Simulation summary

B2GP-PLYP-D3(BJ)//ωB97X-D3(BJ) run on gas-phase dissociation TeH(OtBu) → Te(OtBu) + H (remark: not checked against measurements) finished: bond dissociation energy at 0 K = 2.50 eV
CCSD(T)//ωB97X-D3(BJ) run on gas-phase dissociation SnCl2(NHMe2) → SnCl2 + HNMe2 (remark: not checked against measurements) finished: bond dissociation energy at 0 K = 1.20 eV
B2GP-PLYP-D3(BJ)//ωB97X-D3(BJ) run on gas-phase dissociation Pt(MeCp)HMe2 → Pt(MeCp)Me2 + H (remark: not checked against measurements) finished: bond dissociation energy at 0 K = 2.87 eV
r²SCAN-D4//ωB97X-D3(BJ) run on the gas-phase dissociation NbCl5(py) → NbCl5 + pyridine, py: pyridine (remark: not checked against measurements) finished: bond dissociation energy at 0 K = 1.10 eV
B2GP-PLYP-D3(BJ)//ωB97X-D3(BJ) run on gas-phase dissociation VHEt3 → VHEt2 + C2H5 (remark: not checked against measurements) finished: bond dissociation energy at 0 K = 1.95 eV
PBE0-D3(BJ)//ωB97X-D3(BJ) run on the gas-phase dissociation VCl3(OtBu) → VCl3 + OtBu (remark: not checked against measurements) finished: bond dissociation energy at 0 K = 3.32 eV
r²SCAN-D4//ωB97X-D3(BJ) run on gas-phase dissociation PdCl2(tmeda) → PdCl(tmeda) + Cl, tmeda: tetramethylethylenediamine (remark: not checked against measurements) finished: bond dissociation energy at 0 K = 3.56 eV
B2GP-PLYP-D3(BJ)//ωB97X-D3(BJ) run on the gas-phase dissociation Nb(CF3)Cl4 → NbCl4 + CF3 (remark: not checked against measurements) finished: bond dissociation energy at 0 K = 1.54 eV
ωB97M-V//ωB97X-D3(BJ) run on gas-phase dissociation Sc(NH2)(OEt)2 → Sc(NH2)(OEt) + OEt (remark: not checked against measurements; a structure keeps a stray imaginary mode) finished: bond dissociation energy at 0 K = 4.97 eV
CCSD(T)//ωB97X-D3(BJ) run on gas-phase dissociation SeCl(NHtBu) → SeCl + NHtBu (remark: not checked against measurements) finished: bond dissociation energy at 0 K = 2.58 eV